Simulation summary

Task: estimate the PBE0-D3(BJ)//ωB97X-D3(BJ) result for the gas-phase dissociative electron attachment e⁻ + Mg(SMe)2 → Mg(SMe)⁻ + SMe (remark: not checked against measurements).
Answer: thermochemical threshold energy at 0 K 1.73 eV

Task: estimate the ωB97M-V//ωB97X-D3(BJ) result for the gas-phase dissociative ionization e⁻ + SnMeBr3 → SnMeBr2⁺ + Br + 2 e⁻ (remark: not checked against measurements).
Answer: thermochemical threshold energy at 0 K 10.71 eV

Task: estimate the CCSD(T)//ωB97X-D3(BJ) result for the gas-phase dissociative ionization e⁻ + AsH2Me → AsHMe⁺ + H + 2 e⁻ (remark: not checked against measurements).
Answer: thermochemical threshold energy at 0 K 11.59 eV

Task: estimate the r2SCAN-D4//ωB97X-D3(BJ) result for the gas-phase dissociative ionization e⁻ + Sb(CF3) → Sb⁺ + CF3 + 2 e⁻ (remark: not checked against measurements; an atom's spin-orbit lowering may be too small).
Answer: thermochemical threshold energy at 0 K 10.83 eV

Task: estimate the ωB97M-V//ωB97X-D3(BJ) result for the gas-phase ion-pair formation e⁻ + EtPO3H2 → PO(OH)2⁻ + C2H5⁺ + e⁻ (parent molecule: ethylphosphonic acid) (remark: not checked against measurements).
Answer: thermochemical threshold energy at 0 K 9.43 eV

Q: What does PBE0-D3(BJ)//ωB97X-D3(BJ) give for the gas-phase ion-pair formation e⁻ + tBu-amd → (CH3)3CNCNC(CH3)3⁺ + CH3⁻ + e⁻ (parent molecule: the neutral radical of the N,N'-di-tert-butylacetamidinato ligand) (remark: not checked against measurements)?
A: The thermochemical threshold energy at 0 K is 8.80 eV.

Task: estimate the r2SCAN-D4//ωB97X-D3(BJ) result for the gas-phase dissociative ionization e⁻ + Se(SiMe3)2 → Se(SiMe3) + SiMe3⁺ + 2 e⁻ (remark: not checked against measurements).
Answer: thermochemical threshold energy at 0 K 9.70 eV

Task: estimate the B2GP-PLYP-D3(BJ)//ωB97X-D3(BJ) result for the gas-phase dissociative ionization e⁻ + WPhCl5 → WPhCl4 + Cl⁺ + 2 e⁻ (remark: not checked against measurements).
Answer: thermochemical threshold energy at 0 K 14.90 eV

Task: estimate the B2GP-PLYP-D3(BJ)//ωB97X-D3(BJ) result for the gas-phase dissociative electron attachment e⁻ + TaH2F2 → TaHF2 + H⁻ (remark: not checked against measurements; a ground state's spin is unsure).
Answer: thermochemical threshold energy at 0 K 2.48 eV

Q: What does r2SCAN-D4//ωB97X-D3(BJ) give for the electron-induced heterolytic cleavage SiBrI → SiI⁺ + Br⁻ in the gas phase (remark: not checked against measurements)?
A: The thermochemical threshold energy at 0 K is 7.66 eV.

Q: What does r2SCAN-D4//ωB97X-D3(BJ) give for the CF2C + F⁻ channel of DEA to gaseous C2F3 (parent molecule: trifluorovinyl radical) (remark: not checked against measurements)?
A: The thermochemical threshold energy at 0 K is 1.63 eV.

Q: What does B2GP-PLYP-D3(BJ)//ωB97X-D3(BJ) give for the gas-phase dissociative ionization e⁻ + Nb(NtBu)Cl → NbCl⁺ + NtBu + 2 e⁻ (remark: not checked against measurements)?
A: The thermochemical threshold energy at 0 K is 12.93 eV.

Task: estimate the PBE0-D3(BJ)//ωB97X-D3(BJ) result for electron-impact cracking of MoCl2(CO)2 gas to MoCl2(CO)⁺ + CO + 2e⁻ (remark: not checked against measurements).
Answer: thermochemical threshold energy at 0 K 10.11 eV

Task: estimate the PBE0-D3(BJ)//ωB97X-D3(BJ) result for the gas-phase dissociative ionization e⁻ + BMeCl → BCl + CH3⁺ + 2 e⁻ (remark: not checked against measurements).
Answer: thermochemical threshold energy at 0 K 13.03 eV

Q: What does CCSD(T)//ωB97X-D3(BJ) give for the ZrCl2 + Cl⁻ channel of DEA to gaseous ZrCl3 (remark: not checked against measurements)?
A: The thermochemical threshold energy at 0 K is 1.76 eV.

Task: estimate the ωB97M-V//ωB97X-D3(BJ) result for the gas-phase dissociative electron attachment e⁻ + Si(tBu)F3 → SiF3⁻ + tBu (remark: not checked against measurements).
Answer: thermochemical threshold energy at 0 K 1.44 eV

Q: What does CCSD(T)//ωB97X-D3(BJ) give for e + IrS → Ir+ + S- + e (ion-pair production, gas phase) (remark: not checked against measurements; some of this molecule's thresholds have a large triples correction; includes a large, rough spin-orbit shift; a ground state's spin is unsure)?
A: The thermochemical threshold energy at 0 K is 10.86 eV.

Q: What does B2GP-PLYP-D3(BJ)//ωB97X-D3(BJ) give for the gas-phase dissociative electron attachment e⁻ + SnMe(NMe2)2 → SnMe(NMe2)⁻ + NMe2 (remark: not checked against measurements)?
A: The thermochemical threshold energy at 0 K is 0.63 eV.

Q: What does PBE0-D3(BJ)//ωB97X-D3(BJ) give for the gas-phase dissociative electron attachment e⁻ + i-C3F7I → i-C3F7 + I⁻ (parent molecule: heptafluoro-2-iodopropane) (remark: not checked against measurements)?
A: The thermochemical threshold energy at 0 K is -0.95 eV.

Q: What does PBE0-D3(BJ)//ωB97X-D3(BJ) give for the gas-phase dissociative ionization e⁻ + CuH(vtms) → CuH⁺ + SiMe3(vinyl) + 2 e⁻ (vtms: vinyltrimethylsilane) (remark: not checked against measurements)?
A: The thermochemical threshold energy at 0 K is 10.63 eV.

Q: What does CCSD(T)//ωB97X-D3(BJ) give for the TaHF3⁺ + F + 2e⁻ channel in electron ionization of gaseous TaHF4 (remark: not checked against measurements)?
A: The thermochemical threshold energy at 0 K is 13.72 eV.

Task: estimate the ωB97M-V//ωB97X-D3(BJ) result for the gas-phase ion-pair formation e⁻ + CH3 → CH2⁺ + H⁻ + e⁻ (remark: not checked against measurements).
Answer: thermochemical threshold energy at 0 K 14.22 eV

Task: estimate the PBE0-D3(BJ)//ωB97X-D3(BJ) result for the gas-phase dissociative electron attachment e⁻ + Ru(CO)3(CNMe) → Ru(CO)3⁻ + CNMe (CNMe: methyl isocyanide) (remark: not checked against measurements).
Answer: thermochemical threshold energy at 0 K 0.27 eV

Task: estimate the PBE0-D3(BJ)//ωB97X-D3(BJ) result for the gas-phase ion-pair formation e⁻ + SiH2Me2 → SiH2Me⁺ + CH3⁻ + e⁻ (remark: not checked against measurements).
Answer: thermochemical threshold energy at 0 K 11.19 eV

Q: What does PBE0-D3(BJ)//ωB97X-D3(BJ) give for the gas-phase dissociative ionization e⁻ + InCl2(NHtBu) → InCl(NHtBu) + Cl⁺ + 2 e⁻ (remark: not checked against measurements)?
A: The thermochemical threshold energy at 0 K is 16.75 eV.

Task: estimate the B2GP-PLYP-D3(BJ)//ωB97X-D3(BJ) result for the ZrO⁺ + O + 2e⁻ channel in electron ionization of gaseous ZrO2 (remark: not checked against measurements).
Answer: thermochemical threshold energy at 0 K 13.29 eV

Q: What does PBE0-D3(BJ)//ωB97X-D3(BJ) give for the gas-phase dissociative electron attachment e⁻ + Zn(EtCp)2 → Zn(EtCp)⁻ (as loosely held pieces) + EtCp (remark: not checked against measurements)?
A: The thermochemical threshold energy at 0 K is 0.67 eV.

Task: estimate the B2GP-PLYP-D3(BJ)//ωB97X-D3(BJ) result for the ClO + H⁺ + 2e⁻ channel in the electron ionization of gas-phase HOCl (remark: not checked against measurements).
Answer: thermochemical threshold energy at 0 K 17.53 eV

Task: estimate the CCSD(T)//ωB97X-D3(BJ) result for the gas-phase dissociative electron attachment e⁻ + SiCl2(OEt) → SiCl(OEt)⁻ + Cl (remark: not checked against measurements).
Answer: thermochemical threshold energy at 0 K 2.22 eV

Q: What does B2GP-PLYP-D3(BJ)//ωB97X-D3(BJ) give for the CoO + I⁻ channel of DEA to gaseous CoOI (remark: not checked against measurements; spin-contaminated)?
A: The thermochemical threshold energy at 0 K is 0.61 eV.

Task: estimate the PBE0-D3(BJ)//ωB97X-D3(BJ) result for the ZrBr⁻ + O dissociation channel of electron attachment to an isolated ZrOBr molecule (remark: not checked against measurements).
Answer: thermochemical threshold energy at 0 K 6.65 eV

Q: What does B2GP-PLYP-D3(BJ)//ωB97X-D3(BJ) give for the GeBrI2⁻ + I dissociation channel of electron attachment to an isolated GeBrI3 molecule (remark: not checked against measurements)?
A: The thermochemical threshold energy at 0 K is -1.35 eV.